Calculated properties

ZrO2 (zirconium oxide) (P4_2/nmc), (001) biaxial strain, ε_∥ = +3.6%, ε_⊥ = 0 / optB88-vdW / ΔE vs. the undeformed cell 48.85 meV atom⁻¹ / mean in-plane normal stress in the tension-positive convention 17.58 GPa
PbSi4C5 (R3m), (0001) biaxial strain, ε_∥ = +2.4%, ε_⊥ = 0 / PBE+D3 / reciprocal of the direction-averaged inverse hole effective mass 0.623 m₀ / ΔE vs. the undeformed cell 19.68 meV atom⁻¹ / mean in-plane normal stress in the tension-positive convention 10.57 GPa
Zr5SiSn3 (P6_3/mcm) / PBEsol / V/N 20.7 A^3/atom
ordered In3.5Al0.5N3Sb (Pm) / r²SCAN / formation energy from the elements -0.04 eV per atom
Ru-Co-Ni compound RuCoNi (P3m1), in the RuCoRh lattice / PBEsol / magnetic moment per atom 0.72 μB/atom
ordered In0.5Al0.5P0.5As0.5 (R3m), (0001) plane strained biaxially by +2% / GFN1-xTB (tight binding) / ΔE vs. the undeformed cell 6.632 meV atom⁻¹ / mean in-plane normal stress in the tension-positive convention 2.206 GPa
TaSbO5 (Cmmm), 20 GPa / PBE / a-axis length 7.488 Å / length of lattice vector b 8.054 Å / c-axis lattice parameter 7.433 Å / density 5.670 g cm⁻³ / mean nearest-neighbour distance 1.848 Å / d_min(Ta–first shell) 1.788 Å
Pb2FeNbO6 (lead iron niobium oxide) (P4/mmm) / r2SCAN+rVV10 / mean density of states in a window of roughly ±0.2 eV centred on E_F 0.118 states/eV per atom / spin polarization near E_F -60.59 % / maximum atom-resolved spin moment 4.067 μ_B; vs measured: PbFe0.5Nb0.5O3 (alloy, rhombohedral perovskite, R3): ordered moment 0.8 μB (polycrystal, for Fe, 77 K, neutron diffraction)
ordered CsBaCl1.5I1.5 (Pmmm), in the Cs2Pb2Cl3I3 lattice / HSE06@PBE / calculated band gap 4.63 eV
HfPtSSe3 (P3m1), +4.5% shear strain between [11-20] and [0001] / PBE+D3(BJ) / mean nearest-neighbour distance 2.547 Å / d_min(Se–first shell) 2.504 Å / distance from selenium to the furthest atom in its first coordination sphere 2.685 Å
HfTaO4 (hafnium tantalum oxide) (P2_1/c) / PBE (remark: doubtful) / mean density of states in a window of roughly ±0.4 eV centred on E_F 0.469 states/eV per atom
Ru-Ni compound Ru2Ni (P-3m1) / PBEsol / softest optical mode frequency at q = 0 (negative if unstable) 110.0 1/cm
orthorhombic tridymite (SiO2) (C222_1), (001) plane strained biaxially by -2% / non-SCC DFTB (tight binding) / ΔE vs. the undeformed cell 2.479 meV atom⁻¹ / mean in-plane normal stress in the tension-positive convention -1.438 GPa
monoclinic AlNbO4 / optB86b-vdW (remark: doubtful) / conduction-band effective mass 1.39 m₀
Sn2RuTaO6 (tin ruthenium tantalum oxide) (Fm-3m) / r²SCAN / mean density of states in a window of roughly ±0.2 eV centred on E_F 0.279 states/eV per atom / spin polarization near E_F -99.50 % / maximum atom-resolved spin moment 0.802 μ_B
Cd6S4SeTe (P3m1) / r²SCAN (remark: doubtful: it includes the strain energy of another functional's geometry) / formation energy from the elements -0.71 eV per atom
SnSi2O6 (C222) / PET-OMat-S (machine-learned potential) / V/N 16.5 A^3/atom
Cu8O2SeS (F-43m), -1% biaxial strain in the (001) plane / rev-vdW-DF2 / conduction-band effective mass 0.25 m₀
BaGeCO (P3m1) / HSE06 / calculated E_g^dir 1.917 eV
ordered Ga0.25Al0.75N (Pm), (010) plane strained biaxially by +2% / PBE+D4 / reciprocal of the direction-averaged inverse hole effective mass 0.666 m₀
SiGeSeS3 (P1) / PET-MAD-S 1.6 (machine-learned potential) / G_VRH 17.64 GPa / E_Hill 43.30 GPa / isotropic Poisson ratio (VRH) 0.227 / speed of sound (longitudinal, polycrystalline) 3.988 km/s / isotropic aggregate V_S 2.369 km/s / elastic-constant Debye temperature T_D 269.7 K
RuCoSi2 (ruthenium cobalt silicide) (P2_1), (001) plane strained biaxially by -3% / r²SCAN (remark: doubtful: the average over energy may be far from the value at the Fermi level itself, and can even change the other way) / mean density of states in a window of roughly ±0.2 eV centred on E_F 0.117 states/eV per atom / spin polarization near E_F -3.12 %
Zn5S2Se2Te (I-4m2) / SCAN (remark: doubtful: it includes the strain energy of another functional's geometry) / formation energy from the elements -0.76 eV per atom
LiMnF3 (Pccn) / MACE-MPA-0 (machine-learned potential) / V/N 12.4 A^3/atom